{"compound": "hexagonal K3Cl2Br", "space_group": "#187", "system": "neutral potassium vacancy (V(K)) (next to 3 Br and 3 Cl), 24-atom host supercell", "method": "PBE0", "calculated maximum gap around the Fermi energy [eV]": 5.651, "calculated energy of the lowest unoccupied state relative to the highest occupied state [eV]": 0.000, "cell spin magnetic moment [μ_B]": 1, "maximum local spin moment [μ_B]": 0.240}
{"compound": "CsRbSb2O6", "space_group": "Fm-3m", "system": "Ba substituting for Rb, 1 in 4", "method": "DFT (PBEsol)", "near-Fermi-level density of states (DOS, window half-width ≈ 0.4 eV) [states/eV per atom]": 0.061}
{"compound": "Sb2Se3", "space_group": "Pnma", "system": "sheet, 1 layer", "method": "DFT-LDA", "electron affinity [eV]": 4.70, "expt.": "Sb2Se3 (Pnma): electron affinity = 4.15 eV"}
{"compound": "orthorhombic NaGe2N3", "space_group": "#36", "method": "DFT (PBE)", "calculated bandgap [eV]": 2.61}
{"compound": "trigonal EuGaAl2As", "space_group": "#156", "system": "silicon at the aluminum position (Si(Al)) (7-fold site), substituted fraction x = 1/12", "method": "r2SCAN meta-GGA", "cell spin magnetic moment [μ_B]": 42.34, "maximum local spin moment [μ_B]": 6.815}
{"compound": "monoclinic ordered PtS0.5Se1.5", "space_group": "#6", "system": "2D slab, 1L nanosheet", "method": "rev-vdW-DF2", "remark": "doubtful", "electron affinity [eV]": 4.80}
{"compound": "cubic ordered Si0.5Sn0.5", "space_group": "#225", "method": "DFT (PBEsol)", "average volume per atom [Å³/atom]": 21.7}
{"compound": "W3S4Se2", "system": "2D slab", "method": "r2SCAN meta-GGA", "calculated maximum gap around the Fermi energy [eV]": 1.855, "calculated energy of the lowest unoccupied state relative to the highest occupied state [eV]": 1.855}
{"compound": "Ge-III", "system": "substitutional phosphorus atom (P(Ge)) (site 1 of 2), substituted fraction x = 1/24", "method": "DFT (PBE)", "remark": "doubtful", "ΔE_sub [eV]": 0.30}
{"compound": "orthorhombic tridymite (SiO2)", "space_group": "#20", "system": "(110) surface plane, 4.4 Å thick layer", "method": "DFT-LDA", "E_vac − E_VBM [eV]": 8.62, "expt.": "SiO2 (amorphous): ionisation energy = 9.4 eV"}
{"compound": "trigonal ordered InP0.5Sb0.5", "space_group": "#156", "system": "neutral antimony antisite on the indium site (Sb(In)) (next to 1 P and 3 Sb), pure-element reservoirs, 36-atom supercell", "method": "PET-OMat-S+D3(BJ) (machine-learned potential)", "E_f [eV]": 1.15}
{"compound": "orthorhombic TiRuIr2O8", "space_group": "#47", "method": "DFT-LDA", "near-Fermi-level density of states (DOS, window half-width ≈ 0.4 eV) [states/eV per atom]": 0.522}
{"compound": "triclinic Sc2YInAl2N6", "space_group": "#1", "system": "neutral yttrium antisite on the scandium site (Y(Sc)) (site 2 of 2), 36-atom host supercell", "method": "DFT (PBE)", "average outward displacement of the defect's nearest neighbors [Å]": 0.124, "maximum displacement of a host atom from its unrelaxed position [Å]": 0.149}
{"compound": "orthorhombic ordered Sn0.5Si0.5O2", "space_group": "#20", "system": "(110) surface plane, 15.4 Å thick layer", "method": "MACE-MPA-0+D3(BJ) (machine-learned potential)", "surface energy [J/m^2]": 0.57}
{"compound": "tetragonal Fe2PCl", "space_group": "#99", "system": "2D slab, 2L", "method": "r2SCAN+rVV10", "remark": "doubtful", "workfunction [eV]": 3.55}
{"compound": "trigonal ZrSiC2", "space_group": "#156", "system": "neutral carbon vacancy (V(C)) (next to 4 Zr), 32-atom host supercell", "method": "DFT (PBE)", "remark": "doubtful: the moment doesn't fit the electron count, so bands are partly filled on this k-mesh", "cell spin magnetic moment [μ_B]": 1.31, "maximum local spin moment [μ_B]": 0.125}
{"compound": "rhombohedral Zn3S2Se", "space_group": "#146", "system": "indium at the zinc position (In(Zn)) (site 4 of 4), substituted fraction x = 1/12", "method": "DFT (PBEsol)", "remark": "doubtful: the moment doesn't fit the electron count, so bands are partly filled on this k-mesh", "cell spin magnetic moment [μ_B]": 0.876, "maximum local spin moment [μ_B]": 0.231}
{"compound": "hexagonal TaWS4", "space_group": "#187", "system": "antimony at the sulfur position (Sb(S)) (next to 3 W), Sb doping level: 25%", "method": "DFT-LDA", "near-Fermi-level density of states (DOS, window half-width ≈ 0.4 eV) [states/eV per atom]": 0.643}
{"compound": "tetragonal PbSnO2", "space_group": "#99", "system": "2D slab, 1L nanosheet", "method": "DFT-LDA", "remark": "doubtful", "electron affinity [eV]": 3.06}
{"compound": "tetragonal SnSi2", "space_group": "#139", "system": "(110) surface plane, 9.4 Å thick layer", "method": "SCAN", "workfunction [eV]": 4.38}
{"compound": "tetragonal SnSi2Ge3", "space_group": "#119", "system": "antimony at the tin position (Sb(Sn)), substituted fraction x = 1/5", "method": "DFT (PBE)", "calculated energy of the lowest unoccupied state relative to the highest occupied state [eV]": 0.000}
{"compound": "tetragonal ordered InTe0.5Se0.5", "space_group": "#123", "method": "SevenNet-0 (machine-learned potential)", "Hill shear modulus [GPa]": 12.09, "Young's modulus (Voigt–Reuss–Hill average) [GPa]": 33.17, "elastic tensor component C11 [GPa]": 57.82, "elastic tensor component C12 [GPa]": 42.06, "elastic tensor component C13 [GPa]": 27.91, "elastic tensor component C33 [GPa]": 75.91}
{"compound": "orthorhombic CoNiB2", "space_group": "#31", "system": "(100) surface plane, 8.9 Å thick layer", "method": "DFT-LDA", "workfunction [eV]": 5.50}
{"compound": "trigonal Ta2TiC3", "space_group": "#164", "system": "nitrogen at the carbon position (N(C)) (next to 3 Ta and 3 Ti), substituted fraction x = 1/12", "method": "MACE-MPA-0 (machine-learned potential)", "ΔE_sub [eV]": -1.24}